[r2SCAN+rVV10] α-cristobalite SiO2(101) with 4.9 single silanols per nm², loss peak (mostly the Si-O stretch of O bonded to Si and Zn) in the infrared difference spectrum (after less before, reacting groups only, field normal to the surface, 20 cm-1 line width) of the step Zn-O-H* + Hf(NMe2)4 → Zn-O-Hf(NMe2)3* + HNMe2 (earlier: ZnMe2 binds at O-H and loses Me as CH4, then H2O replaces the grafted group's Me with OH, releasing CH4), 1.6 nm² cell (remark: not checked against measurements; the product may have lower forms): magnitude of the negative IR difference peak per cell, as the intensity of one line of equal height = 73 km/mol